compound, space group, system, method, result
SrCdCu4O6, #25, +1.2% equibiaxial strain in (001), r2SCAN+D3(BJ), average DOS within approximately ±0.4 eV of the Fermi level 0.294 states/eV per atom; energy relative to the unstrained structure 2.661 meV/atom; avg. in-plane stress (+ = tension) 2.912 GPa
HfZr4WN6, #156, -, WC, average DOS within approximately ±0.4 eV of the Fermi level 0.354 states/eV per atom
Ag2PbSTe2, #36, at the lattice parameters of Ag2GeSTe2, DFT (LDA), average DOS within approximately ±0.4 eV of the Fermi level 0.499 states/eV per atom
ZnPdPtSi2, C2, -, DFT (LDA), average DOS within approximately ±0.4 eV of the Fermi level 0.299 states/eV per atom
Rh2PdAuNi4Ge4, #107, -, DFT (LDA), average DOS within approximately ±0.4 eV of the Fermi level 0.323 states/eV per atom
Sr2NiAu3Zn4, Amm2, -, DFT-HSE06, average DOS within approximately ±0.4 eV of the Fermi level 0.385 states/eV per atom; maximum zone-centre vibrational frequency of the computational cell 212.9 cm-1; mixing energy relative to SrAu2Zn2 and SrNi2Zn2 in the I4/mmm structure -6.599 meV/atom
Ni2Li, #164, -, mBEEF, average DOS within approximately ±0.4 eV of the Fermi level 0.775 states/eV per atom; spin polarization ratio near the Fermi energy -63.48 %; maximum local spin moment 0.660 μ_B
MoVN2, P-6, -, DFT (LDA), average DOS within approximately ±0.4 eV of the Fermi level 0.450 states/eV per atom
ZnTe, #194, -, r2SCAN+SOC, average DOS within approximately ±0.4 eV of the Fermi level 0.287 states/eV per atom
CoSn2, #140, -, DFT-HSE06, average DOS within approximately ±0.4 eV of the Fermi level 0.333 states/eV per atom
Ti5TaN6, #164, -, DFT (LDA), average DOS within approximately ±0.4 eV of the Fermi level 0.437 states/eV per atom
Al2InP3, #182, -3.6% equibiaxial strain in (10-10), r2SCAN+rVV10, average DOS within approximately ±0.4 eV of the Fermi level 0.220 states/eV per atom; energy relative to the unstrained structure 27.06 meV/atom; avg. in-plane stress (+ = tension) -7.125 GPa